Calculated properties

crystal	space group	case	method	result
HfZrSSe3	-	2D sheet	HSE06	IP 6.3 eV
ordered Hg0.75Zn0.25Se	I-42m	-	r2SCAN	lattice parameter along the a axis 6.052 angstrom; c-axis lattice parameter 12.08 angstrom; crystallographic density Dx 7.381 g/cm3; nearest-neighbor distance averaged over all atoms 2.542 angstrom; shortest nearest-neighbor distance 2.462 angstrom
Mg2B	C2/m	boron-site sulfur (SB), 1/18 substitution	PBEsol	energy of substitution 0.5 eV
Fe2Ni7	P-31m	nickel-site palladium (PdNi) (next to 6 Fe and 6 Ni), 1/21 substitution	SevenNet-0 (machine-learned potential)	energy of substitution 0.1 eV